DD-RSH-CAM predicts that Al2BP3 in P3m1, No. 156 (+1% strain applied along the [0001] axis) has a calculated lowest direct bandgap of 2.049 eV.
GGA-PBEsol predicts that B2NP in P-4m2 has a v_t (polycrystal) of 8.067 km s⁻¹ and a Θ_D (elastic) of 1292 K.
PET-OMat-S (machine-learned potential) gives SrRhZnAl2 in I4mm, No. 107 a V/N of 20.4 Å^3/atom.
r²SCAN gives CdPbGeO4 in Pmc21 (-0.8% biaxial strain in the (100) plane) a V/N of 13.8 Å^3/atom.
r²SCAN gives Ga3BAsSb2P in Pm, No. 6 a mean distance between the boron site and the 4 closest atoms of 2.220 Å.
r²SCAN gives Ru3PtAl4 in Pmmm, No. 47 (at the lattice parameters of Ru3NiAl4) a DOS near E_F (about ±0.2 eV) of 0.471 states/eV per atom.
HSE gives CoPdNi4 in Cmmm (+1.5% biaxial strain in the (001) plane) (remark: doubtful: it relaxed to a cell whose proportions differ from the given one's by over 8%) a DOS near E_F (about ±0.2 eV) of 0.426 states/eV per atom, a spin polarisation near the Fermi level of -49.68 %, a maximum site-projected spin moment of 2.400 Bohr magnetons and an average in-plane normal stress (+ tensile, − compressive) of 0.421 GPa.
GGA-PBEsol predicts that K2MgPbTe4 in I-42m, No. 121 has an elastic modulus C44 of 6.48 GPa, a Voigt-Reuss-Hill Poisson ratio ν_VRH of 0.289, a longitudinal sound velocity v_l (polycrystalline) of 2.488 km s⁻¹, a v_t (polycrystal) of 1.356 km s⁻¹ and a Θ_D (elastic) of 140.2 K.
DFT-LDA gives NbSn3S2Se6 in P3m1, No. 156 (remark: doubtful: it relaxed to a cell whose proportions differ from the given one's by over 8%) a V/N of 22.0 Å^3/atom.
PET-OMAD-S (machine-learned potential) gives ordered Ge0.6Si0.4 in Imm2, No. 44 an E_form of 0.01 eV per atom.
r2SCAN+D3(BJ) gives YZnNS in R-3m, No. 166 a calculated band gap E_g of 1.28 eV.
GGA-PBEsol gives LaLuS2F2 in C2/m, No. 12 (remark: doubtful: the cell and its end members may not have kept one structure) an enthalpy of mixing ΔH_mix from the P63/mmc end members LaSF and LuSF of 21.07 meV per atom.